With r²SCAN, we obtain for cubic LuB (#225) a D_calc of 9.00 g cm⁻³, an E_compound − E_competing phases of 755 meV/atom, a cohesive energy (E_coh) of 5.08 eV/atom and a density of states at the Fermi energy of 0.85 per eV per atom.
With r²SCAN, we obtain for rhombohedral Pb₅Ba₃O₁₂ (#146) a D_calc of 8.69 g cm⁻³ and a cohesive energy (E_coh) of 4.41 eV/atom.